First-principles data

Compound, System, Functional, Remark, Result
SiCl2(CH3)2* → SiCl2CH3* + CH3* on Cu(111), -, harmonic transition-state theory on RPBE//rev-vdW-DF2, "the reactant is unbound in this method, so this means little", log10 of the forward rate constant in s⁻¹ (200 °C) -15.6; log10 of the forward rate constant in s⁻¹ (300 °C) -10.6; log10 of the forward rate constant in s⁻¹ (400 °C) -7.0
Al(CH3)2ClF* + RuF4* → Ru(CH3)F4* + Al(CH3)ClF* on RuAl(110) (Al/Ru termination), -, harmonic transition-state theory on optB88-vdW//rev-vdW-DF2, "the same calculation in rev-vdW-DF2 missed its lab check on barriers; an adsorbate has partly split; only an estimate, as no saddle converged; further bonds break past the saddle", "log10 of the forward rate constant in s⁻¹ (200 °C, per site at unit coverages) 1.8; log10 of the forward rate constant in s⁻¹ (300 °C, per site at unit coverages) 3.9; log10 of the forward rate constant in s⁻¹ (400 °C, per site at unit coverages) 5.3"
reaction Ir(cod)(Cp)* → Ir(cod)* + (Cp)* on Ir(111) precovered with 5.6 NH per nm², "1.61 nm² cell, cod: 1,5-cyclooctadiene", harmonic transition-state theory on optB88-vdW//rev-vdW-DF2, "the same calculation in rev-vdW-DF2 missed its lab check on clean surfaces' barriers; the layer has a lower arrangement that the search missed; the search may have missed a lower arrangement of the layer; the saddle is mainly another motion than the bond's breaking; may be too fast, as any rise to the separated fragments isn't counted", "log10 of the forward rate constant in s⁻¹ (200 °C) -4.3; log10 of the forward rate constant in s⁻¹ (300 °C) -1.3; log10 of the forward rate constant in s⁻¹ (400 °C) 0.9; log10 of the reaction probability per collision from the gas (300 °C, if the layer doesn't block it) -8.8"
reaction Ni(tmeda)Cl2* → Ni(tmeda)Cl* + Cl* on Ni/Si-terminated NiSi(111) precovered with 3.9 I per nm², "1.54 nm² cell, tmeda: tetramethylethylenediamine", harmonic transition-state theory on RPBE//rev-vdW-DF2, "may be too fast, as any rise to the separated fragments isn't counted; may be bound too weakly, as this method favours another spin; the reactant is unbound in this method, so this means little", log10 of the forward rate constant in s⁻¹ (200 °C) 9.7; log10 of the forward rate constant in s⁻¹ (300 °C) 10.2; log10 of the forward rate constant in s⁻¹ (400 °C) 10.5
decomposition of adsorbed SiHI3 to adsorbed SiHI2 and adsorbed I on silicon-terminated HfSi(210) (indexed with b < c < a), -, harmonic transition-state theory on RPBE//rev-vdW-DF2, an adsorbate has partly split; it probably has a faster way to split; further bonds break past the saddle, "log10 of the forward rate constant in s⁻¹ (200 °C) 13.0; log10 of the forward rate constant in s⁻¹ (300 °C) 13.0; log10 of the forward rate constant in s⁻¹ (400 °C) 12.9; log10 of the backward rate constant in s⁻¹ (300 °C, per site at unit coverages) 3.5"
the reaction Rh(cod)(Cp)* → Rh(cod)* + (Cp)* on Rh(211) precovered with 1.1 (Cp) per nm², "1.78 nm² cell, cod: 1,5-cyclooctadiene", harmonic transition-state theory on optB88-vdW//rev-vdW-DF2, "the same calculation in rev-vdW-DF2 missed its lab check on clean surfaces' barriers; an adsorbate's ring lies on the surface, and has nearly left its metal; may be too fast, as any rise to the separated fragments isn't counted", log10 of the forward rate constant in s⁻¹ (200 °C) 11.1; log10 of the forward rate constant in s⁻¹ (300 °C) 11.5; log10 of the forward rate constant in s⁻¹ (400 °C) 11.8
the reaction Co(Me-amd)2* → Co(CH3NC(CH2)NCH3)(Me-amd)* + H* on Si-terminated CoSi2(111) precovered with 8.1 Cl per nm², "1.49 nm² cell, Me-amd: N,N'-dimethylacetamidinate", harmonic transition-state theory on r2SCAN+rVV10//rev-vdW-DF2, "the same calculation in rev-vdW-DF2 missed its lab check on clean surfaces' barriers; the surface itself rearranges; includes a transfer of charge that depends on the cell, and is probably overstated; may be too fast, as any rise to the separated fragments isn't counted; may be bound too weakly, as this method favours another spin", log10 of the forward rate constant in s⁻¹ (200 °C) -16.8; log10 of the forward rate constant in s⁻¹ (300 °C) -11.9; log10 of the forward rate constant in s⁻¹ (400 °C) -8.4
the reaction Ni(CH2CHCH2)(Cp)* → Ni(Cp)* + CH2CHCH2* on Ni-terminated δ-Ni2Si(100) (axes b < a < c) precovered with 4.8 I per nm², 1.05 nm² cell, harmonic transition-state theory on optB88-vdW//rev-vdW-DF2, "the same calculation in rev-vdW-DF2 missed its lab check on clean surfaces' barriers; a lower path may have been missed; DFT didn't follow the whole path; may be too fast, as any rise to the separated fragments isn't counted", "log10 of the forward rate constant in s⁻¹ (200 °C) -0.4; log10 of the forward rate constant in s⁻¹ (300 °C) 1.8; log10 of the forward rate constant in s⁻¹ (400 °C) 3.3; log10 of the reaction probability per collision from the gas (300 °C, if the layer doesn't block it) -7.1"